Within r2SCAN ΔSCF, a Zn atom (neighbours O at 1.91, 2.02 and 2.03 Å; H at 1.54 Å; nearest metal Ga at 3.04 Å; 1.54 Å from the defect) at an O vacancy with one H 3.3 Å away (charge -1; as H on metal; the missing O was bonded to 2 Ga and 1 Zn; the metals nearest to the vacant site are Ga at 1.6 Å, In at 2.0 Å, Ga at 2.2 Å, Zn at 3.3 Å and In at 3.7 Å) in a-InGaZnO (In:Ga:Zn = 10:1:1) (remark: not checked against measurements; a learned potential made the glass; it may ionize in a larger cell; metals trap two of the electrons, and in HSE06 such forms are almost never as stable as charge +1; includes a lasting rearrangement of the glass; without the cell's charged background, about 0.2 eV higher per unit of positive charge) is found to have a core-level Zn 2p binding-energy shift (relative to its element's mean in the defect-free film) of -0.16 eV.
Within LAK ΔSCF on r2SCAN geometries, a Zn atom (neighbours O at 1.94, 1.95, 2.01, 2.35 and 2.41 Å; nearest metal Zn at 3.00 Å; 2.47 Å from the defect) at interstitial H (charge +1; as a hydroxyl; nearest metals Zn at 2.4 Å, Zn at 2.5 Å, Zn at 2.5 Å, In at 2.6 Å and Zn at 2.6 Å) in amorphous In-Zn oxide (In:Zn = 1:2) (remark: not checked against measurements; a learned potential made the glass; without the cell's charged background, about 0.2 eV higher per unit of positive charge) is found to have a core-level Zn 2p binding-energy shift (relative to its element's mean in the defect-free film) of 0.09 eV.
A Zn atom (neighbours O at 1.97, 2.02, 2.13 and 2.24 Å; H at 1.64 Å; nearest metal Zn at 2.57 Å; 1.64 Å from the defect) at interstitial H (charge -1; as H on metal; nearest metals Zn at 1.6 Å, Zn at 1.7 Å, Zn at 2.3 Å, Zn at 2.5 Å and Ga at 2.9 Å) in amorphous Ga-Zn oxide (Ga:Zn = 1:2) was studied in HSE06 ΔSCF on r2SCAN geometries (remark: not checked against measurements; a learned potential made the glass; usually not the lowest form at this charge; without the cell's charged background, about 0.2 eV higher per unit of positive charge), where its core-level Zn 2p binding-energy shift (relative to its element's mean in the defect-free film) equals -0.18 eV.
Within HSE06 ΔSCF on r2SCAN geometries, a Zn atom (neighbours O at 1.96, 1.97 and 1.98 Å; H at 1.64 Å; nearest metal Zn at 2.73 Å; 1.64 Å from the defect) at an O vacancy holding two H (charge 0; as two H on metals; the missing O was bonded to 1 Ga and 3 Zn; nearest metals Zn at 1.9 Å, Zn at 2.0 Å, Zn at 2.5 Å, Ga at 3.2 Å and Zn at 3.3 Å) in a-InGaZnO (In:Ga:Zn = 2:1:3) (remark: not checked against measurements; a learned potential made the glass) is found to have a core-level Zn 2p binding-energy shift (relative to its element's mean in the defect-free film) of -0.12 eV.
Within r2SCAN ΔSCF, a Zn atom (neighbours O at 1.93, 1.99, 2.14 and 2.32 Å; H at 1.65 Å; nearest metal Zn at 2.65 Å; 1.65 Å from the defect) at interstitial H (charge -1; as H on metal; nearest metals Zn at 1.7 Å, Zn at 1.7 Å, Ga at 2.6 Å, Ga at 3.1 Å and In at 3.3 Å) in a-InGaZnO (In:Ga:Zn = 1:4:1) (remark: not checked against measurements; a learned potential made the glass; usually not the lowest form at this charge; without the cell's charged background, about 0.2 eV higher per unit of positive charge) is found to have a core-level Zn 2p binding-energy shift (relative to its element's mean in the defect-free film) of -0.07 eV.
Within LAK ΔSCF on r2SCAN geometries, a Zn atom (neighbours O at 1.93, 2.04, 2.13 and 2.45 Å; H at 1.68 Å; nearest metal Ga at 2.86 Å; 1.68 Å from the defect) at interstitial H (charge -1; as H on metal; nearest metals Zn at 1.7 Å, Ga at 1.8 Å, Zn at 3.1 Å, Zn at 3.2 Å and Ga at 3.2 Å) in amorphous Ga-Zn oxide (Ga:Zn = 1:1) (remark: not checked against measurements; a learned potential made the glass; usually not the lowest form at this charge; without the cell's charged background, about 0.2 eV higher per unit of positive charge) is found to have a core-level Zn 2p binding-energy shift (relative to its element's mean in the defect-free film) of -0.51 eV.
Within HSE06 ΔSCF on r2SCAN geometries, a Zn atom (with a share of the trapped electrons; neighbours O at 1.98, 2.06 and 2.13 Å; nearest metal Ga at 2.44 Å; 1.72 Å from the defect) at an O vacancy holding one H (charge -1; as H on metal; the missing O was bonded to 2 Ga and 2 Zn; nearest metals Ga at 1.6 Å, Zn at 1.7 Å, Zn at 2.0 Å, Ga at 2.5 Å and Zn at 3.4 Å) in amorphous InGaZnO4 quenched at 3 K/ps (remark: not checked against measurements; a learned potential made the glass; it may ionize in a larger cell; metals trap two of the electrons, and in HSE06 such forms are almost never as stable as charge +1; without the cell's charged background, about 0.2 eV higher per unit of positive charge) is found to have a core-level Zn 2p binding-energy shift (relative to its element's mean in the defect-free film) of -0.16 eV.
A Zn atom (neighbours O at 1.87, 1.90 and 2.17 Å; H at 1.62 Å; nearest metal Zn at 2.95 Å; 1.62 Å from the defect) at an O vacancy holding one H (charge +1; as H on metal; the missing O was bonded to 1 Ga and 2 Zn; nearest metals Zn at 1.7 Å, Zn at 1.8 Å, Ga at 2.9 Å, Zn at 3.0 Å and Zn at 3.5 Å) in a-GaZnO (Ga:Zn = 1:5) was studied in r2SCAN ΔSCF (remark: not checked against measurements; a learned potential made the glass; without the cell's charged background, about 0.2 eV higher per unit of positive charge), where its core-level Zn 2p binding-energy shift (relative to its element's mean in the defect-free film) equals -0.06 eV.
Within r2SCAN ΔSCF, a Zn atom (neighbours O at 1.94, 1.97, 2.02 and 2.08 Å; nearest metal In at 3.00 Å; 2.35 Å from the defect) at an O vacancy (charge +2; the missing O was bonded to 1 Ga and 3 Zn; nearest metals Zn at 2.4 Å, Zn at 2.5 Å, Zn at 2.6 Å, Ga at 2.7 Å and In at 3.1 Å) in a-InGaZnO (In:Ga:Zn = 3:2:1) (remark: not checked against measurements; a learned potential made the glass; without the cell's charged background, about 0.2 eV higher per unit of positive charge) is found to have a core-level Zn 2p binding-energy shift (relative to its element's mean in the defect-free film) of 0.24 eV.
A Zn atom (with a share of the trapped electrons; neighbours O at 1.91, 1.97 and 2.05 Å; nearest metal In at 2.52 Å; 4.36 Å from the defect) at interstitial H (charge -1; as a hydroxyl; nearest metals In at 2.4 Å, In at 2.7 Å, In at 2.7 Å, In at 3.0 Å and Ga at 3.2 Å) in amorphous In-Ga-Zn oxide (In:Ga:Zn = 3:1:1) was studied in LAK ΔSCF on r2SCAN geometries (remark: not checked against measurements; a learned potential made the glass; the structure isn't a minimum in HSE06; it may ionize in a larger cell; metals trap two of the electrons, and in HSE06 such forms are almost never as stable as charge +1; without the cell's charged background, about 0.2 eV higher per unit of positive charge), where its core-level Zn 2p binding-energy shift (relative to its element's mean in the defect-free film) equals -0.45 eV.
Within LAK ΔSCF on r2SCAN geometries, a Zn atom (neighbours O at 1.93, 2.03 and 2.32 Å; H at 1.62 Å; nearest metal Zn at 2.79 Å; 1.62 Å from the defect) at interstitial H (charge -1; as H on metal; nearest metals Zn at 1.6 Å, Zn at 1.8 Å, Ga at 2.5 Å, Zn at 3.1 Å and Zn at 3.3 Å) in a-InGaZnO (In:Ga:Zn = 1:3:6) (remark: not checked against measurements; a learned potential made the glass; usually not the lowest form at this charge; without the cell's charged background, about 0.2 eV higher per unit of positive charge) is found to have a core-level Zn 2p binding-energy shift (relative to its element's mean in the defect-free film) of 0.32 eV.